ordered Ge0.5Sn0.5O2 [#187] by DFT-PBEsol -> average volume per atom 25 A^3/atom
AgCoO2 (silver cobalt oxide) [#123] by DFT-PBE (remark: not the ground state) -> average volume per atom 12 A^3/atom